## tetragonal Hf0.25Zr0.75O2 (P42/nmc) whose O sites are 1.56% vacant, uncompensated, stress-free, one quasi-random Zr24Hf8O63 cell
DFT (LDA) results
remark: not checked against measurements
pseudocubic lattice parameter, shortest axis: 5.022 angstrom
intermediate-length cell edge in the pseudocubic setting: 5.022 angstrom
max(apc, bpc, cpc): 5.105 angstrom

## the reaction Ir(acac)3* → Ir(acac)2* + acac* on Ir(111) precovered with 5.0 O per nm², 1.61 nm² cell, acac: acetylacetonate
rev-vdW-DF2 results
remark: this method missed its lab check on clean surfaces' barriers; DFT didn't follow the whole path
activation energy from the adsorbed reactant: 1.23 eV

## the gas-phase silylation Pt(CH3)2(CO)2 + SiH4 → Pt(SiH3)(CH3)(CO)2 + CH4
PW6B95-D3(BJ)//ωB97X-D3(BJ) results
remark: not checked against measurements
TS enthalpy at 298 K relative to separated reactants (singlet pathway, step 2 of 2): 101.5 kJ mol⁻¹

## F-covered Ru(0001) (1.0 F atoms per nm² on the terrace), etch step *RuOF2 + *F → RuOF3(g) (the Ru is an adatom, and takes F from the terrace), 1.01 nm² cell
r2SCAN+rVV10 results
remark: not checked against measurements; a structure isn't fully relaxed
activation barrier: 0.61 eV
activation energy of the reverse reaction, measured from an intermediate: 0.21 eV

## a-Ga-Zn-O (cation ratio Ga:Zn = 2:1), O atom (bonded to 3 Ga; 3.14 Å from the defect) at interstitial H (charge +1; as a hydroxyl; nearest metals Ga at 2.2 Å, Ga at 2.3 Å, Ga at 2.6 Å, Ga at 2.8 Å and Ga at 3.4 Å)
DFT (r2SCAN) results
remark: not checked against measurements; a learned potential made the glass; without the cell's charged background, about 0.2 eV higher per unit of positive charge; with the core hole its sign may differ
initial-state chemical shift of the O 1s binding energy from its mean in the defect-free film: 0.24 eV
O 1s binding energy shift in the initial-state approximation, relative to the same atom without the defect: -0.04 eV

## Bi(OtBu)3 adsorbed on bare Cu(111), coverage 0.67 per nm², intact
vdW-DF2 results
remark: the same calculation in r2SCAN+rVV10 missed its lab check
Ead (negative values indicate attraction to the surface): -1.48 eV

## wurtzite-type AlN with gadolinium substituted on 33.3% of the cation sites, (0001) film at 0% biaxial strain, one quasi-random Al32Gd16N48 cell
DFT (LDA) results
remark: not checked against measurements
longitudinal acoustic velocity along c (open circuit): 6.82 km/s

## monoclinic HfO2 in P21/c, Co on Hf's site, in its lowest form at each charge
DD-r2SCAN results
remark: not checked against measurements
relaxation volume for q = -1, EF at the VBM: -1.4 Å^3
charge-state -1 relaxation volume, Fermi level pinned to the conduction band edge: -2.6 Å^3